DFT results

- hexagonal vanadium disilicide [P6222], (11-21)-oriented surface, outer planes as cut: VSi2/Si/VSi/VSi2 at depths of 0.0/0.3/0.4/1.8 Å: rev-vdW-DF2 (remark: not checked against measurements) WF 4.59 eV; vs lab value: VSi2 (P6222): work function 3.2 eV (298 K)
- scandium trialuminide, (223)-oriented surface, L12 structure, unreconstructed, vicinal to (111), second lowest-energy edge termination in PBEsol at midway chemical potentials, whose least coordinated atom is Al with 7 neighbours, with 0.33 fewer Sc atoms per period than the crystal and its terraces would have: r2SCAN+rVV10 on rescaled PBEsol geometries (remark: not checked against measurements) WF 4.25 eV
- hexagonal cobalt metal [P63/mmc], crystal surface cut parallel to the (1 1 -2 10) plane, miscut from (0001), without reconstruction: r2SCAN+rVV10 on rescaled PBEsol geometries (remark: not checked against measurements) WF 4.57 eV
- Ni2Si [Pnma], (101) surface, outer planes as cut: Si/Ni/Ni/Si at depths of 0.0/0.3/1.1/1.4 Å, axes: 5.0 × 3.7 × 7.0 Å: RPBE//rev-vdW-DF2 (remark: not checked against measurements) WF 4.34 eV; vs lab value: Ni2Si (Pnma): work function 4.79 eV (polycrystal)
- Ir(111) with Ge on 1/4 of the lattice sites of the first layer: r2SCAN+rVV10 (remark: the added element's arrangement is assumed) WF 5.25 eV
- hexagonal elemental ruthenium [P63/mmc], (0001)-oriented surface, assuming the surface does not reconstruct: RPBE on rescaled PBEsol geometries (remark: not checked against measurements) WF 4.81 eV; vs lab value: Ru (hcp, P63/mmc): work function 5.4 eV (single crystal, (0001) face)
- cubic elemental rhodium [Fm-3m], crystal surface cut parallel to the (3 -1 1) plane, miscut from (100), without reconstruction: RPBE on rescaled PBEsol geometries (remark: not checked against measurements) WF 4.61 eV
- moly disilicide, crystal surface cut parallel to the (2 2 -1) plane, C11b structure, unreconstructed, vicinal to (110), third lowest-energy edge termination in PBEsol at midway chemical potentials, whose least coordinated atom is Mo with 5 neighbours, with 1 fewer Si atom per period than the crystal and its terraces would have: r2SCAN+rVV10 on rescaled PBEsol geometries (remark: not checked against measurements; run without spin, though a magnetic state lies lower) WF 3.89 eV
- tungsten silicide, crystal surface cut parallel to the (3 2 -3) plane, C11b structure, unreconstructed, vicinal to (110): LDA on rescaled PBEsol geometries (remark: not checked against measurements) WF 4.60 eV
- Mo3Si [Pm-3n], (210) surface, outer planes as cut: Mo/Mo4Si/Mo/Si at depths of 0.0/0.5/1.1/1.6 Å: r2SCAN+rVV10//rev-vdW-DF2 (remark: not checked against measurements) WF 4.46 eV
- orthorhombic platinum monosilicide [Pnma], (101)-oriented surface, outer planes as cut: Pt/Pt/Pt2/Si at depths of 0.0/0.1/1.6/1.8 Å, axes: 5.7 × 3.6 × 6.0 Å: RPBE//rev-vdW-DF2 (remark: not checked against measurements) WF 4.38 eV; vs lab value: PtSi (Pnma): work function 5.4 eV (300 K)
- tetragonal vanadium trialuminide [I4/mmm], (211)-oriented surface, outer planes as cut: V/Al/Al/Al at depths of 0.0/0.4/0.8/1.2 Å, axes: 3.8 × 3.8 × 8.3 Å: r2SCAN+rVV10//rev-vdW-DF2 (remark: not checked against measurements) WF 4.03 eV
- cubic aluminium [Fm-3m], (331)-oriented surface, miscut from (111), without reconstruction: r2SCAN+rVV10 on rescaled PBEsol geometries (remark: not checked against measurements) WF 4.09 eV; vs lab value: Al (fcc, Fm-3m): work function 4.2 eV (photoelectric)
- cubic molybdenum [Im-3m], (855)-oriented surface, miscut from (211), without reconstruction: LDA on rescaled PBEsol geometries (remark: not checked against measurements) WF 4.31 eV; vs lab value: Mo (bcc, Im-3m): work function 4.3 eV (polycrystal)
- tetragonal zirconium trialuminide [I4/mmm], (103)-oriented surface, outer planes as cut: Al/Zr/Al/Zr at depths of 0.0/0.4/0.8/1.3 Å, axes: 4.0 × 4.0 × 17.3 Å: r2SCAN+rVV10//rev-vdW-DF2 (remark: not checked against measurements) WF 3.98 eV; vs lab value: ZrAl3 (phase not stated): work function 3.31 eV (1400 K, approximate)
- Cu [Fm-3m], (9 9 -1) surface, unreconstructed, vicinal to (110): RPBE on rescaled PBEsol geometries (remark: not checked against measurements) WF 4.22 eV